Computed values

With HSE06+BSE, we obtain for rhombohedral LaGaO3 (R-3c) a refractive index n at 589 nm with electron-hole interaction of 2.180.